Relaxed structures from a DFT study of Hf on Ge's site next to a vacancy of O in GeO2 (P3121)

They can include metastable forms, forms that only their symmetry keeps from distorting, and reference structures, such as a clean host or a free molecule. Many lattices were held, and may come from another functional. Learned potentials proposed many of the starting structures, and made any amorphous part.

A supercell with the defect (41 Ge, 1 Hf and 83 O atoms, charge +1, net moment 1 μB), relaxed in HSE06:
125
Lattice="-2.4936 4.3191 -11.3491 12.4682 -4.3191 0 -9.9746 -8.6383 0" pbc="T T T"
O -4.294 -4.649 -10.867
O -6.767 -0.402 -10.867
O -9.051 -4.783 -10.802
O -1.723 -0.448 -10.811
O 3.247 -0.419 -10.849
O 8.053 -0.261 -10.788
O 0.789 -4.915 -10.702
Hf -2.727 3.198 -10.442
O 1.109 -7.78 -10.195
O -1.252 -3.075 -10.002
O 3.7 -3.008 -9.998
O 1.237 1.266 -9.99
O -3.922 -7.174 -9.925
O -6.269 -2.958 -9.945
O -3.402 1.496 -9.829
Ge -5.251 -4.277 -9.453
Ge 4.731 -4.3 -9.487
Ge 2.276 -0.031 -9.459
Ge -0.252 -4.358 -9.415
Ge -9.999 -4.347 -9.439
Ge -2.656 -0.009 -9.413
Ge 7.029 0.125 -9.434
O -6.292 -5.563 -8.916
O -1.3 -5.642 -8.9
O 3.718 -5.612 -8.937
O -3.745 -1.251 -8.896
O 1.248 -1.323 -8.932
O 6.07 -1.207 -8.887
O -1.162 2.988 -8.941
O -1.724 -8.241 -8.172
O -4.23 -3.886 -8.095
O 0.747 -3.921 -8.062
O 5.75 -3.887 -8.135
O -1.577 0.32 -8.059
O 3.254 0.435 -8.095
O -9.221 -3.834 -8.02
Ge -6.104 -6.665 -7.577
Ge 1.375 -2.382 -7.555
Ge 6.325 -2.345 -7.585
Ge -1.154 -6.713 -7.533
Ge 3.903 -6.6 -7.52
Ge -3.609 -2.361 -7.549
Ge -1.069 1.866 -7.499
O -4.457 -6.905 -7.067
O 0.511 -6.934 -7.072
O 7.992 -2.54 -7.125
O 0.589 1.811 -7.055
O -6.941 -2.586 -7.028
O -1.972 -2.623 -7.028
O 3.017 -2.621 -7.039
O 0.494 -10.345 -6.248
O -6.914 -6.017 -6.17
O 2.997 -5.992 -6.174
O 5.525 -1.769 -6.156
O -4.45 -1.716 -6.167
O 0.517 -1.705 -6.198
O -1.989 -6.087 -6.148
Ge -3.647 -6.277 -5.653
Ge 1.352 -6.268 -5.687
Ge 3.872 -1.968 -5.666
Ge -1.118 -1.945 -5.665
Ge 8.818 -1.939 -5.714
Ge 6.385 -6.281 -5.637
Ge -8.549 -6.224 -5.638
O -1.738 -9.033 -5.178
O 0.711 -4.734 -5.185
O 5.726 -4.747 -5.164
O -1.748 -0.4 -5.173
O 3.302 -0.394 -5.198
O 3.257 -9.026 -5.127
O -4.252 -4.744 -5.119
O 8.665 -3.026 -4.367
O -3.795 -7.36 -4.298
O -8.724 -7.337 -4.314
O 1.218 -7.327 -4.313
O -6.262 -3.039 -4.285
O -1.241 -2.977 -4.258
O 3.723 -3.024 -4.287
Ge -2.735 -8.64 -3.795
Ge 2.236 -8.624 -3.769
Ge -0.237 -4.319 -3.787
Ge 4.747 -4.336 -3.784
Ge 9.679 -4.331 -3.825
Ge 2.291 -0.006 -3.838
Ge -5.228 -4.325 -3.73
O 1.318 -1.373 -3.4
O 1.19 -9.928 -3.289
O 3.715 -5.631 -3.256
O 8.669 -5.642 -3.302
O 6.232 -1.322 -3.29
O -6.281 -5.613 -3.198
O -1.277 -5.598 -3.249
O -6.739 -8.263 -2.424
O -1.744 -8.217 -2.426
O 3.208 -8.236 -2.377
O -4.244 -3.904 -2.362
O 0.766 -3.912 -2.416
O 5.771 -3.939 -2.43
O 10.639 -3.896 -2.438
Ge 1.458 -2.379 -1.991
Ge 1.261 -10.996 -1.918
Ge -6.122 -6.735 -1.875
Ge -1.135 -6.681 -1.889
Ge 3.869 -6.7 -1.889
Ge -3.532 -2.359 -1.88
Ge 6.402 -2.402 -1.938
O 2.898 -11.307 -1.395
O -4.484 -6.954 -1.355
O 0.507 -6.926 -1.377
O 5.509 -6.946 -1.387
O 3.075 -2.638 -1.402
O 8.046 -2.582 -1.41
O 0.576 -1.595 -0.725
O 0.483 -10.322 -0.506
O -7.017 -6.222 -0.456
O 3.022 -6.07 -0.502
O -1.993 -6.011 -0.526
O 8.013 -6.008 -0.53
O 5.583 -1.773 -0.531
Ge 3.786 -10.729 -0.033
Ge -1.175 -10.511 -0.009
Ge -3.63 -6.258 -0.004
Ge 1.376 -6.3 -0.004
Ge 6.374 -6.272 -0.031
Ge 3.953 -2.03 -0.03
